Simulation summary

formula, symmetry, functional, result
C8H24MnN2Se10Sn4, "I-4, #82", r²SCAN+rVV10, dE_g/dP -67.0 meV/GPa; theoretical dE_g/d ln V 0.98 eV; theoretical rate of change of the minimum vertical gap with the natural logarithm of volume 0.98 eV; d ln μ/d ln V of the magnetic moment μ 0.01; bulk modulus B 14.6 GPa
Tl2CsBS3, "P21/m, #11", r²SCAN+rVV10, electric field gradient Vzz at Cs 4.54 ×10²¹ V/m²; EFG asymmetry parameter η at the Cs site 0.77; abs(CQ) for Cs 0.376 MHz; highest NQR transition frequency for Cs 0.076 MHz; electric field gradient Vzz at Tl -13.8 ×10²¹ V/m²; EFG asymmetry parameter η at the Tl site 0.82
Zn2Pt3Y, "P6/mmm, #191", r²SCAN, reflectance dip wavelength 630 nm; dip reflectance 55 %
TlTeS3, "C2/m, #12", r²SCAN+rVV10, electron DOS effective mass 0.77 m_0; Nc at room temperature 1.7e+19 cm⁻³; energy separation to the next conduction band 0.20 eV; mh* 0.43 m_0; hole density-of-states effective mass 0.52 m_0; valence-band effective DOS at room temperature 9.3e+18 cm⁻³